Simulation summary

At the r2SCAN+rVV10 level, the etch step (*N)2(*NH)SiCl + HCl(g) → (*N)(*NH)SiCl2 + *NH (HCl breaking the Si-N back bond (to *N)) on NH2/NH-terminated β-Si3N4(0001) (6.0 NH2/nm², 6.0 NH/nm²) (1.50 nm² cell) (remark: a proton is already shared or passed in the adsorbed state) shows a ZPE correction to E_ads (before reaction) of 0.14 eV. At the r²SCAN level, an O atom (bonded to 3 In and 1 Ga; 3.48 Å from the defect) at interstitial H (charge -1; as a hydroxyl; nearest metals Ga at 2.4 Å, Zn at 2.5 Å, In at 2.6 Å, In at 2.8 Å and In at 2.9 Å) in a-InGaZnO (In:Ga:Zn = 3:1:1) (remark: not checked against measurements; a learned potential made the glass; it may ionize in a larger cell; metals trap two of the electrons, and in HSE06 such forms are almost never as stable as charge +1; includes a lasting rearrangement of the glass; without the cell's charged background, about 0.2 eV higher per unit of positive charge; with the core hole its sign may differ) shows an initial-state ΔBE(O 1s) vs. the O mean in the defect-free film of 0.22 eV and a ΔE_B(O 1s, initial state) with respect to the same site in the defect-free cell of 0.03 eV. According to r2SCAN-D4//ωB97X-D3(BJ), the gas-phase ligand exchange Ru(CH3)Cp(CO)2 + Zn(C2H5)2 → Ru(C2H5)Cp(CO)2 + Zn(C2H5)(CH3) (remark: not checked against measurements; DFT didn't confirm the whole path; a lower saddle may exist; part of the path wasn't followed, so the barrier may be higher) has a singlet TS enthalpy at 298 K with respect to the isolated reactants of 107.9 kJ mol⁻¹. At the r2SCAN+rVV10 level, the etch step (*O)Si(OH)3 + H2O(g) → *OH + Si(OH)4(g) (H2O breaking the last Si-O back bond, with a neighbouring group of the surface as the proton's relay; once the site has reacted with 2 H2O) on amorphous Si2N2O with 1.7 NH2, 3.4 OH and 3.4 NH per nm² (at the Si that starts bonded to O at 1.62, O at 1.63, O at 1.63 and O at 1.68 Å, whose 1.68 Å bond breaks, 1.18 nm² cell) (remark: not checked against measurements; one patch of a glass that a learned potential made; one site of one small amorphous model; the surface is metastable, as it has a lower form) shows a binding energy of the reactant to the surface (negative if bound) of -0.70 eV. According to HSE06, W on Al's site in wurtzite AlN (space group P63mc) (charge +2, spin 1/2, about Cs symmetry, nucleus: Al with 4 N at 1.87 to 1.96 Å, 3.23 Å from the atom with the most spin) (remark: the isotropic part lacks core polarization) has a ²⁷Al principal hyperfine constant A_ii (smallest in magnitude) of 22.4 MHz, an intermediate-magnitude principal component of A(²⁷Al) of 22.9 MHz and an aluminum-27 A-tensor principal value with the largest magnitude of 31.3 MHz. According to PBEsol, wurtzite AlN with As on 2.08% of the anion sites (stress-free, Al48N47As cell) (remark: not checked against measurements) has a lattice constant a of 3.131 Å and a c of 5.012 Å. According to r2SCAN on HSE06 geometries, an Y–W defect pair (YHf–WHf) in hafnium zirconate (space group #7) (polar orthorhombic phase, Hf and Zr in alternate (001) planes, charge 0, spin 1/2, about C1 symmetry, nucleus: Zr with 7 O at 2.03 to 2.27 Å, 3.49 Å from the atom with the most spin) (remark: not checked against measurements) has a ⁹¹Zr quadrupole coupling constant C_Q of 23.2 MHz. At the r2SCAN ΔSCF on r2SCAN+rVV10 geometries level, an O atom (in CH4GaO; bonded to H and Ga; accepting an H bond from O) of the adsorbed product of the step O-GaMe2* + H2O → O-GaMe(OH)* + CH4 (earlier: GaMe3 binds at O-H and loses Me as CH4) on hydroxylated bixbyite In2O3(111), with 3.4 bridging OH per nm² (coverage 0.56 per nm²) (remark: not checked against measurements; the product may have lower forms) shows an O 1s binding energy shift relative to O bonded to 2 H in gas-phase H2O of -3.82 eV, an initial-state contribution to the oxygen 1s chemical shift from oxygen with 2 bonded hydrogen neighbours in H2O vapour of -0.98 eV and an O 1s BE shift due to final-state effects, referenced to O with 2 bonded H neighbors in H2O vapor of -2.84 eV. According to rev-vdW-DF2, the band of the Si-H stretch of SiH3 bonded to O (the 2nd highest in wavenumber of 3 such; one mode per cell) at the reacting site before the step O-SiH3* + H2O → O-SiH2(OH)* + H2 (earlier: SiH3(NiPr2) binds at O-H and loses NiPr2 as HNiPr2) on a-InGaZnO4 terminated by OH at an areal density of 6.9 nm⁻² (1.2 nm² cell) (remark: one small patch, and a learned potential made the glass) has an average bond length for the stretching mode of 1.502 Å. At the PBEsol on r2SCAN geometries level, vacancy-assisted Nb migration in RuTi (space group #221) (on Ti's site, paired with a vacancy of Ti, rich limits set by the pure elements or spontaneous vacancies, ignoring other compounds) (remark: the same calculation in r2SCAN missed its lab check; diffusion in real samples may be far faster) shows an activation energy for diffusion including vacancy formation in the ruthenium-rich limit of 5.04 eV and an activation energy for diffusion including vacancy formation in the titanium-rich limit of 6.55 eV. At the LAK on r2SCAN geometries level, an O atom (bonded to 2 Ga and 1 Zn; 2.88 Å from the defect) at an O vacancy holding one H (charge -1; as H on metal; the missing O was bonded to 2 Ga and 1 Zn; nearest metals Ga at 1.2 Å, Ga at 1.8 Å, Zn at 2.1 Å, Ga at 3.4 Å and Ga at 3.7 Å) in amorphous Ga-Zn oxide (Ga:Zn = 1:1) (remark: such values missed their lab check; a learned potential made the glass; metals trap two of the electrons) shows an oxygen-17 quadrupolar coupling C_Q of 4.44 MHz. According to HSE06 ΔSCF on r2SCAN+rVV10 geometries, a C atom (bonded to H, N and C; one of 2 alike) of intact adsorbed pyridine on fluorinated (001)-oriented m-HfO2 slab with 7.6 bridge-bonded F atoms per nm² (coverage 0.95 per nm²) (remark: its lab check passed, but had no case like this; one of several forms of this termination; the surface is metastable, as it has a lower form) has a C 1s binding energy (referenced to the vacuum level of the adsorbate-free surface, calibrated to one measured line) of 291.82 eV. According to rev-vdW-DF2, the band of the bend of OH bonded to Al and Si (one mode per cell) at the reacting site after the step O-SiMe3* + AlCl3 → O-AlCl2* + SiMe3Cl (earlier: SiMe3(NMe2) binds at O-H and loses NMe2 as HNMe2) on alpha-cristobalite SiO2 (101) surface carrying 4.9 × 10¹⁴ single silanols/cm² (1.6 nm² cell) (remark: such values missed their lab check in r2SCAN+rVV10; the product may have lower forms) has a harmonic frequency ω of 1272 cm-1. According to PBEsol on HSE06 geometries, a Co dopant on an Y site (CoY) in cubic yttrium sesquioxide (charge -2, spin 1, on the Y site with 6 O at a mean 2.28 Å, about C1 symmetry, nucleus: O with 1 Co at 2.09 Å and 3 Y at 2.22 to 2.29 Å, 2.09 Å from the atom with the most spin) has a ¹⁷O isotropic hyperfine coupling constant of -11.0 MHz, a uniaxial hyperfine constant b of the oxygen-17 nucleus (A∥ = a + 2b) of -2.63 MHz, a quadrupolar coupling constant χ of oxygen-17 of -2.49 MHz and an integrated spin magnetization in the atom's Voronoi volume of 0.043 electrons. At the PBEsol ΔSCF on r2SCAN+rVV10 geometries level, a surface Ti atom (bonded to 5 O, and to O of the adsorbate; 0.8 Å below the adsorbate-free surface's top heavy atom; one of 2 alike) beside intact adsorbed RuO4 on bare TiO2 anatase (101) surface (coverage 0.86 per nm²) (remark: its lab check passed, but had no case like this; less sure for a transition metal in a compound) shows a Ti 2p3/2 CLS relative to the substrate component of -0.10 eV. At the r²SCAN level, gallium(III) antimonide (space group #216) (in tension along [110], other stresses relaxed) shows a lateral strain normal to both the tensile axis and [001] at 25% elongation of 0.4 % and a lateral strain normal to both the tensile axis and [001] at 27.5% elongation of 0.4 %. At the HSE06 on r2SCAN geometries level, an O atom (bonded to 4 Zn; 2.56 Å from the defect) at an O vacancy holding two H (charge +2; as one H on metal and a hydroxyl; the missing O was bonded to 2 In and 2 Zn; nearest metals Zn at 2.2 Å, In at 2.2 Å, Zn at 2.3 Å, In at 2.6 Å and In at 2.9 Å) in amorphous In-Zn oxide (In:Zn = 2:1) (remark: such values missed their lab check; a learned potential made the glass; includes a lasting rearrangement of the glass) shows an oxygen-17 quadrupolar coupling C_Q of -0.61 MHz. At the r²SCAN level, the P21/c monoclinic phase of Hf0.5Zr0.5O2 with Ca dopants on 6.25% of cation sites and Ta co-dopants on 12.5% (stress-free, one quasi-random Hf13Zr13Ta4Ca2O64 cell) (remark: not checked against measurements) shows a shortest lattice parameter of the pseudocubic cell of 5.132 Å, an intermediate-length cell edge in the pseudocubic setting of 5.201 Å and a largest of the three pseudocubic cell lengths of 5.306 Å. According to r2SCAN with a full core hole, an O atom (of a hydroxyl; neighbours Ga at 1.96 Å (which has 5 O), In at 2.13 Å (6 O); H at 0.989 Å; 0.99 Å from the defect) at interstitial H (charge +1; as a hydroxyl; nearest metals Ga at 2.5 Å, Ga at 2.6 Å, In at 2.7 Å, Ga at 3.2 Å and Ga at 3.4 Å) in In-Ga-O in the amorphous phase (In:Ga at. ratio 1:5) (remark: such values missed their lab check; a learned potential made the glass; includes a lasting rearrangement of the glass) has an oxygen K-edge absorption threshold shift ΔE relative to the same atom in the absence of the defect of 1.07 eV and a centre-of-gravity shift of the O K-edge absorption spectrum with respect to the same atom in the defect-free cell of 0.91 eV. According to DD-RSH-CAM, a Sr dopant on a Si site (SrSi) in zinc-blende GeSi (space group #216) (remark: not converged with the cell's size; a charge may not be stable; unreliable, as a larger cell changes the relaxation energy greatly) has a reorganisation energy λ for hole capture by a centre of charge -1 of 0.21 eV. At the rev-vdW-DF2//r2SCAN+rVV10 level, the reaction GaCl3(g) + H* → GaCl2* + HCl(g) (exchange with a surface group; the two bonds swap partners) at a surface Ge atom on H-passivated Ge(111) (1.25 nm² cell) (remark: not checked against measurements) shows a binding energy before reaction (negative if bound) of -0.63 eV, an overall reaction energy, from separated reactants to separated products of -0.05 eV, a reaction energy ΔE, separated reactants → adsorbed products (before desorption) of -0.35 eV and a ΔE_des of the gaseous product of 0.30 eV. At the HISS level, a Ga vacancy with added H near the interface of amorphous HfO2 on amorphous InGaZnO4 (1.0 Å into the amorphous InGaZnO4 from interface 1) (remark: one site in one model; the glass itself may hold the carrier; the defect moves or rebonds away from this site; includes a wider rearrangement of the stack; the same calculation in HSE06 missed its lab check) shows a (0/-2) charge transition level above the VBM of amorphous InGaZnO4 of 3.08 eV. At the HISS level, a vanadium dopant on a Zn site in sphalerite (zinc monosulfide) (net spin 2 μB at charge +1 and 3 μB at charge 0) (remark: such barriers missed their lab check, and real ones can be far lower) shows a Marcus activation energy for electron capture by the defect in charge state +1 of 1.13 eV, a classical barrier for hole capture at charge state 0 (configuration-coordinate diagram) of 0.72 eV and a Marcus activation energy for hole capture by the defect in charge state 0 of 0.69 eV. At the PBEsol level, a (001)-oriented CaTiO3/CaHfO3 perovskite superlattice (1 and 1 cation planes in turn, stress-free) (remark: not checked against measurements) shows an energy with respect to 0.5 CaTiO3 + 0.5 CaHfO3 in their perovskite phases of 61.0 meV per formula unit.